Simulation summary

Compound; Symmetry; System; Functional; Result
SrNb2O6; P63/mcm; -; HSE; "optical permittivity ε_opt 3.86; n 1.97; birefringence magnitude 0.339; reflectance R (hν < Eg) 0.106; high-frequency polarizability α∞ 15.2 Å³ per formula unit"
ZrFeSi; Pnma; -; r²SCAN; "root mean square displacement (RMSD) of Si along the crystallographic a axis at 298 K 0.064 Å; root mean square displacement (RMSD) of Si along the crystallographic b axis at 298 K 0.063 Å; square root of the c-axis mean-square displacement (MSD) of Si at 298 K 0.073 Å"
cadmium orthosilicate; Fddd, orthorhombic; -; r²SCAN; "frequency of the strongest IR mode 871 1/cm; intensity of the strongest infrared line 869 km/mol; summed IR intensity ΣI_IR 4256 km/mol; highest polar longitudinal optical phonon frequency 971 1/cm"
ZnGeN2; I-42d; holes; HSE06 with spin–orbit coupling; "maximum power factor divided by relaxation time at room temperature 20 ×10¹⁰ W/(m K² s); maximum power factor divided by relaxation time at 600 K 57 ×10¹⁰ W/(m K² s); maximum power factor divided by relaxation time at 900 K 89 ×10¹⁰ W/(m K² s)"